Simulation summary

crystal & system & method & remark & work function [eV] \\
\hline
Ge2SeTe & sheet, two layers, parallel, Se over Ge & mTASK & doubtful & 2.7 \\
TaS2 & two-dimensional structure, double layer, interlayer rotation 180°, S at the Ta top site & r2SCAN+D3(BJ) & - & 6.1 \\